1. amorphous SiO₂ with a methylated surface, used as a model of SiOCH, having 2.8 Si-CH₃ and 1.4 OH per square nanometer, reaction O-H* + Ru(EtCp)2 → O-Ru(EtCp)* + EtCpH (Ru(EtCp)2 = bis(ethylcyclopentadienyl)ruthenium) at a full inhibitor layer of 1,3-diisopropylimidazol-2-ylidene (bound by IiPr + H* → C9H17N2*; 0.7 per nm²), cell footprint 1.45 nm²: ωB97M-V//r2SCAN+rVV10 (remark: not checked against measurements; one patch of a glass that a learned potential made; the slab may have a lower form) ETS relative to the separated reactants 2.27 eV, barrier height measured from the adsorbed state 3.23 eV, shift of the transition-state energy by the inhibitor, inhibited less uninhibited surface, each at its best site 0.83 eV, reaction energy before product desorption, relative to the separated reactants 1.49 eV, energy of the separated products relative to the separated reactants 2.73 eV